- InGa in Fd-3m: PBEsol heat of formation 0.08 eV/atom